Crystal, System, Theory, Remark, C_Q (e²qQ/h) of ¹⁷O [MHz]
low-density non-crystalline InGaZnO4 (mass density 4.75 g/cm³), "O atom (bonded to 3 In and 1 Zn; 3.46 Å from the defect) at an O vacancy (charge 0; the missing O was bonded to 2 In and 1 Zn; nearest metals In at 1.8 Å, Zn at 2.2 Å, In at 2.5 Å, Ga at 3.3 Å and In at 3.6 Å)", LAK on r2SCAN geometries, such values missed their lab check; a learned potential made the glass; includes a lasting rearrangement of the glass, 3.14